Calculated properties

- γ-AlH$_{3}$: r2SCAN conduction-band density-of-states effective mass 0.96 m₀, effective density of states for electrons at T = 300 K 2.4e+19 per cm³, energy separation to the next conduction band 0.46 eV, hole effective mass m$_{h}$* 0.88 m₀, hole DOS mass m$_{dh}$ 2.2 m₀, 300 K effective density of valence-band states N$_{V}$ 8.1e+19 per cm³
- RbIBr$_{4}$ in C2/c: r2SCAN+rVV10 conduction-band density-of-states effective mass 6.9 m₀, effective density of states for electrons at T = 300 K 4.5e+20 per cm³, energy separation to the next conduction band 0.00 eV, hole effective mass m$_{h}$* 3.1 m₀, hole DOS mass m$_{dh}$ 7.8 m₀, 300 K effective density of valence-band states N$_{V}$ 5.5e+20 per cm³
- Ba3P6O6N8 in P-3: r2SCAN conduction-band density-of-states effective mass 2.1 m₀, effective density of states for electrons at T = 300 K 7.9e+19 per cm³, energy separation to the next conduction band 0.27 eV, hole effective mass m$_{h}$* 1.4 m₀, hole DOS mass m$_{dh}$ 3.2 m₀, 300 K effective density of valence-band states N$_{V}$ 1.4e+20 per cm³
- La(OH)$_{2}$Cl in Pnma: r2SCAN conduction-band density-of-states effective mass 2.8 m₀, effective density of states for electrons at T = 300 K 1.2e+20 per cm³, energy separation to the next conduction band 0.00 eV, hole effective mass m$_{h}$* 2.0 m₀, hole DOS mass m$_{dh}$ 2.6 m₀, 300 K effective density of valence-band states N$_{V}$ 1e+20 per cm³
- V$_{2}$Fe$_{3}$Ge$_{2}$ in R3m: r2SCAN conduction-band density-of-states effective mass 1.3 m₀, effective density of states for electrons at T = 300 K 3.6e+19 per cm³, energy separation to the next conduction band 0.53 eV, hole effective mass m$_{h}$* 1.6 m₀, hole DOS mass m$_{dh}$ 4.2 m₀, 300 K effective density of valence-band states N$_{V}$ 2.2e+20 per cm³
- C$_{12}$H$_{8}$S$_{4}$ in P-1: r2SCAN+rVV10 conduction-band density-of-states effective mass 3.2 m₀, effective density of states for electrons at T = 300 K 1.4e+20 per cm³, energy separation to the next conduction band 1.07 eV, hole effective mass m$_{h}$* 5.4 m₀, hole DOS mass m$_{dh}$ 6.1 m₀, 300 K effective density of valence-band states N$_{V}$ 3.8e+20 per cm³
- Cs$_{4}$Ge(P$_{2}$S$_{6}$)$_{2}$ in C2/c: r2SCAN+rVV10 conduction-band density-of-states effective mass 2.5 m₀, effective density of states for electrons at T = 300 K 1e+20 per cm³, energy separation to the next conduction band 0.00 eV, hole effective mass m$_{h}$* 15 m₀, hole DOS mass m$_{dh}$ 10 m₀, 300 K effective density of valence-band states N$_{V}$ 8.3e+20 per cm³
- NaCuCl$_{4}$ in P2$_{1}$/c: r2SCAN+rVV10 conduction-band density-of-states effective mass 3.8 m₀, effective density of states for electrons at T = 300 K 1.9e+20 per cm³, energy separation to the next conduction band 0.17 eV, hole effective mass m$_{h}$* 3.6 m₀, hole DOS mass m$_{dh}$ 6.4 m₀, 300 K effective density of valence-band states N$_{V}$ 4.1e+20 per cm³
- NaSnBrF$_{2}$ in P2$_{1}$/m: r2SCAN conduction-band density-of-states effective mass 1.7 m₀, effective density of states for electrons at T = 300 K 5.6e+19 per cm³, energy separation to the next conduction band 0.25 eV, hole effective mass m$_{h}$* 1.5 m₀, hole DOS mass m$_{dh}$ 2.9 m₀, 300 K effective density of valence-band states N$_{V}$ 1.3e+20 per cm³
- Fe$_{3}$CrSb$_{2}$(PO$_{4}$)$_{6}$ in R3: r2SCAN+U conduction-band density-of-states effective mass 21 m₀, effective density of states for electrons at T = 300 K 2.4e+21 per cm³, energy distance to the next-lowest conduction band with the same spin orientation 0.03 eV, E$_{CBM}$(opposite spin) − E$_{CBM}$ 0.03 eV, hole effective mass m$_{h}$* 20 m₀, hole DOS mass m$_{dh}$ 13 m₀
- CaMn$_{2}$P$_{2}$ in I4/mmm: r2SCAN conduction-band density-of-states effective mass 1.7 m₀, effective density of states for electrons at T = 300 K 5.4e+19 per cm³, energy distance to the next-lowest conduction band with the same spin orientation 0.43 eV, hole effective mass m$_{h}$* 1.1 m₀, hole DOS mass m$_{dh}$ 2.4 m₀, 300 K effective density of valence-band states N$_{V}$ 9.4e+19 per cm³
- AgCuAl$_{2}$Te$_{4}$ in I-42m: r2SCAN+rVV10 conduction-band density-of-states effective mass 0.17 m₀, effective density of states for electrons at T = 300 K 1.7e+18 per cm³, energy separation to the next conduction band 0.57 eV, hole effective mass m$_{h}$* 0.52 m₀, hole DOS mass m$_{dh}$ 1.2 m₀, 300 K effective density of valence-band states N$_{V}$ 3.2e+19 per cm³
- KPbCr$_{2}$F$_{9}$ in Pnma: r2SCAN+U conduction-band density-of-states effective mass 3.7 m₀, effective density of states for electrons at T = 300 K 1.8e+20 per cm³, energy distance to the next-lowest conduction band with the same spin orientation 0.00 eV, E$_{CBM}$(opposite spin) − E$_{CBM}$ 0.06 eV, hole effective mass m$_{h}$* 13 m₀, hole DOS mass m$_{dh}$ 13 m₀
- KAsOF$_{4}$ in P2$_{1}$/c: r2SCAN conduction-band density-of-states effective mass 0.84 m₀, effective density of states for electrons at T = 300 K 1.9e+19 per cm³, energy separation to the next conduction band 0.37 eV, hole effective mass m$_{h}$* 15 m₀, hole DOS mass m$_{dh}$ 13 m₀, 300 K effective density of valence-band states N$_{V}$ 1.2e+21 per cm³
- Rb$_{2}$MnP$_{4}$O$_{12}$ in P2$_{1}$/c: r2SCAN+U conduction-band density-of-states effective mass 0.52 m₀, effective density of states for electrons at T = 300 K 9.3e+18 per cm³, energy distance to the next-lowest conduction band with the same spin orientation 0.79 eV, hole DOS mass m$_{dh}$ 21 m₀, 300 K effective density of valence-band states N$_{V}$ 2.5e+21 per cm³, ΔE to next VB (same spin) 0.00 eV
- LiBiCoF$_{6}$ in P-31c: r2SCAN+U conduction-band density-of-states effective mass 28 m₀, effective density of states for electrons at T = 300 K 3.7e+21 per cm³, energy distance to the next-lowest conduction band with the same spin orientation 0.00 eV, hole effective mass m$_{h}$* 13 m₀, hole DOS mass m$_{dh}$ 12 m₀, 300 K effective density of valence-band states N$_{V}$ 1.1e+21 per cm³
- CsTlPb2Br6 in R3: r2SCAN+rVV10 conduction-band density-of-states effective mass 1.8 m₀, effective density of states for electrons at T = 300 K 6.1e+19 per cm³, energy separation to the next conduction band 0.01 eV, hole effective mass m$_{h}$* 0.37 m₀, hole DOS mass m$_{dh}$ 0.36 m₀, 300 K effective density of valence-band states N$_{V}$ 5.4e+18 per cm³
- RbLuNiO3 in Cmcm: r2SCAN+U conduction-band density-of-states effective mass 7.5 m₀, effective density of states for electrons at T = 300 K 5.2e+20 per cm³, energy distance to the next-lowest conduction band with the same spin orientation 0.00 eV, hole effective mass m$_{h}$* 3.1 m₀, hole DOS mass m$_{dh}$ 3.4 m₀, 300 K effective density of valence-band states N$_{V}$ 1.6e+20 per cm³
- Li$_{6}$HgI$_{8}$ in Fm-3m: r2SCAN+rVV10 conduction-band density-of-states effective mass 0.30 m₀, effective density of states for electrons at T = 300 K 4.1e+18 per cm³, energy separation to the next conduction band 3.25 eV, hole effective mass m$_{h}$* 1.4 m₀, hole DOS mass m$_{dh}$ 4.4 m₀, 300 K effective density of valence-band states N$_{V}$ 2.3e+20 per cm³
- Rb2CaZrSe4 in P2/m: r2SCAN+rVV10 conduction-band density-of-states effective mass 1.1 m₀, effective density of states for electrons at T = 300 K 2.8e+19 per cm³, energy separation to the next conduction band 1.06 eV, hole effective mass m$_{h}$* 0.58 m₀, hole DOS mass m$_{dh}$ 0.80 m₀, 300 K effective density of valence-band states N$_{V}$ 1.8e+19 per cm³
- K$_{2}$C$_{2}$O$_{4}$ in Pbam: r2SCAN conduction-band density-of-states effective mass 1.6 m₀, effective density of states for electrons at T = 300 K 4.9e+19 per cm³, energy separation to the next conduction band 0.06 eV, hole effective mass m$_{h}$* 3.3 m₀, hole DOS mass m$_{dh}$ 4.3 m₀, 300 K effective density of valence-band states N$_{V}$ 2.3e+20 per cm³
- C$_{18}$H$_{10}$F$_{6}$ in P-1: r2SCAN+rVV10 conduction-band density-of-states effective mass 2.4 m₀, effective density of states for electrons at T = 300 K 9.4e+19 per cm³, energy separation to the next conduction band 1.39 eV, hole effective mass m$_{h}$* 0.50 m₀, hole DOS mass m$_{dh}$ 2.3 m₀, 300 K effective density of valence-band states N$_{V}$ 9e+19 per cm³
- C$_{10}$H$_{26}$Cl$_{2}$N$_{6}$NiO$_{8}$ in P-1: r2SCAN+rVV10 conduction-band density-of-states effective mass 2.9 m₀, effective density of states for electrons at T = 300 K 1.3e+20 per cm³, energy distance to the next-lowest conduction band with the same spin orientation 0.31 eV, E$_{CBM}$(opposite spin) − E$_{CBM}$ 0.06 eV, hole DOS mass m$_{dh}$ 15 m₀, 300 K effective density of valence-band states N$_{V}$ 1.5e+21 per cm³
- NpIBrF in R3m: r2SCAN+rVV10 conduction-band density-of-states effective mass 20 m₀, effective density of states for electrons at T = 300 K 2.3e+21 per cm³, energy distance to the next-lowest conduction band with the same spin orientation 0.08 eV, E$_{CBM}$(opposite spin) − E$_{CBM}$ 0.72 eV, hole effective mass m$_{h}$* 36 m₀, hole DOS mass m$_{dh}$ 20 m₀